Computed values

At the HSE06 level, InAu<sub>2</sub>SnBi(010) in C2/m (8.9 Å thick film) (remark: doubtful) shows a density of states within about 0.2 eV of the Fermi level of 0.241 states/eV per atom.
According to PBEsol, La<sub>3</sub>IrPd<sub>2</sub>Sn<sub>3</sub>(10-10) in P-62m (13.1 Å thick film) has a density of states within about 0.2 eV of the Fermi level of 0.529 states/eV per atom.
At the HSE06 level, Sr<sub>3</sub>Cu<sub>2</sub>Ge<sub>3</sub>(001) in Cmcm (7.9 Å thick film) shows a density of states within about 0.2 eV of the Fermi level of 0.710 states/eV per atom.
At the HSE06+D3(BJ) level, Nb2CSSe in P3m1 shows a density of states within about 0.2 eV of the Fermi level of 0.185 states/eV per atom.
At the r2SCAN level, Ba<sub>3</sub>Sr<sub>3</sub>Ca(0001) in P6<sub>3</sub>/m (6.9 Å thick film) shows a density of states within about 0.2 eV of the Fermi level of 1.948 states/eV per atom.
According to r2SCAN, IrRhNi<sub>2</sub>Al<sub>4</sub>(110) in P4/mmm (8.3 Å thick film) (remark: doubtful) has a density of states within about 0.2 eV of the Fermi level of 0.408 states/eV per atom.
At the SOGGA level, Ba<sub>4</sub>Sr<sub>4</sub>Ca<sub>5</sub>(101) in I4/m (11.0 Å thick film) shows a density of states within about 0.2 eV of the Fermi level of 1.565 states/eV per atom.
At the WC level, alpha-titanium(10-11) (19.8 Å thick film) shows a density of states within about 0.2 eV of the Fermi level of 1.409 states/eV per atom.
According to HSE06, GeSi<sub>3</sub>C(11-20) in R-3m (5.4 Å thick film) has a density of states within about 0.2 eV of the Fermi level of 0.198 states/eV per atom.
According to PBEsol, a (001) thin film of Ti<sub>3</sub>Ni (≈8 Å thick, Ni → Cu substitution at the outermost Ni sites) has a density of states within about 0.2 eV of the Fermi level of 1.519 states/eV per atom.
At the PBEsol level, ordered In<sub>0.75</sub>Al<sub>0.25</sub>Sb in C2/m shows a density of states within about 0.2 eV of the Fermi level of 0.588 states/eV per atom.
According to HISS, HfTa2NbC4 in R3m has a density of states within about 0.2 eV of the Fermi level of 0.226 states/eV per atom.
At the r2SCAN+rVV10 level, Nb<sub>8</sub>Rh(110) in I4/mmm (13.7 Å thick film) shows a density of states within about 0.2 eV of the Fermi level of 0.859 states/eV per atom.
According to SOGGA, TaPt<sub>2</sub>Se<sub>3</sub>Te<sub>3</sub>(010) in Cm (3.8 Å thick film) has a density of states within about 0.2 eV of the Fermi level of 0.693 states/eV per atom.
According to LDA, LiVTiSe<sub>4</sub>(010) in Cm (8.7 Å thick film) has a density of states within about 0.2 eV of the Fermi level of 0.560 states/eV per atom, a spin polarisation near the Fermi level of 24.12 % and a largest spin moment on one atom of 1.456 μB.
According to HSE06, Co<sub>2</sub>ZrGe<sub>2</sub>(100) in I4/mmm (5.7 Å thick film) has a density of states within about 0.2 eV of the Fermi level of 0.541 states/eV per atom.
According to LDA, MgZrNi<sub>2</sub> in Amm2 has a density of states within about 0.2 eV of the Fermi level of 0.703 states/eV per atom and a mean Fermi velocity of 3.081 10⁵ m/s.
According to BLYP, the (010) surface of Zr2NiCu in P21/m (4.1 Å film) has a density of states within about 0.2 eV of the Fermi level of 0.855 states/eV per atom.
According to BLYP, Sc<sub>4</sub>AgZn(110) in P4/mmm (9.2 Å thick film) has a density of states within about 0.2 eV of the Fermi level of 1.496 states/eV per atom.
At the TM level, a (10-10)-oriented surface of dihafnium nitride (Hf<sub>2</sub>N) in P-3m1 (8.3 Å thick film) shows a density of states within about 0.2 eV of the Fermi level of 1.133 states/eV per atom.
At the WC level, Ta<sub>3</sub>Ge<sub>2</sub> in P4/mbm shows a density of states within about 0.2 eV of the Fermi level of 0.555 states/eV per atom.
According to PBEsol, TaCuZn<sub>2</sub> in P4mm has a density of states within about 0.2 eV of the Fermi level of 0.394 states/eV per atom, a mean Fermi velocity of 6.500 10⁵ m/s, a shear modulus (Hill average) of 64.86 GPa, a Young's modulus (Hill average) of 169.3 GPa, an elastic constant C11 of 230.3 GPa and an elastic constant C12 of 104.5 GPa.
At the r2SCAN level, Sc<sub>2</sub>HfPd<sub>3</sub>Ge<sub>3</sub>(010) in Amm2 (17.4 Å thick film) shows a density of states within about 0.2 eV of the Fermi level of 0.528 states/eV per atom.
At the LDA level, CaCu<sub>2</sub>Al<sub>2</sub>(100) in P4/nmm (4.1 Å thick film) (remark: doubtful) shows a density of states within about 0.2 eV of the Fermi level of 0.595 states/eV per atom.